Within HSE06 + SOC, hole-type charge carriers in CaPt3O6 (calcium platinum oxide) in #65 is found to have a maximum power factor divided by relaxation time at 300 K of 39 ×10¹⁰ W/(m K² s), a maximum power factor divided by relaxation time at 600 K of 54 ×10¹⁰ W/(m K² s) and a maximum power factor divided by relaxation time at 900 K of 64 ×10¹⁰ W/(m K² s).

Within r²SCAN + SOC, electrons in In2TeS4 in I4/m is found to have a maximum power factor divided by relaxation time at 300 K of 8.9 ×10¹⁰ W/(m K² s), a maximum power factor divided by relaxation time at 600 K of 22 ×10¹⁰ W/(m K² s) and a maximum power factor divided by relaxation time at 900 K of 35 ×10¹⁰ W/(m K² s).

Within HSE06 + SOC, electrons in LuTa3O9 in P21/m is found to have a maximum power factor divided by relaxation time at 300 K of 10 ×10¹⁰ W/(m K² s), a maximum power factor divided by relaxation time at 600 K of 20 ×10¹⁰ W/(m K² s) and a maximum power factor divided by relaxation time at 900 K of 27 ×10¹⁰ W/(m K² s).

Hole-type charge carriers in Ba5P4 (barium phosphide) in #64 was studied in HSE06 + SOC, where its maximum power factor divided by relaxation time at 300 K equals 6.8 ×10¹⁰ W/(m K² s), its maximum power factor divided by relaxation time at 600 K equals 15 ×10¹⁰ W/(m K² s) and its maximum power factor divided by relaxation time at 900 K equals 21 ×10¹⁰ W/(m K² s).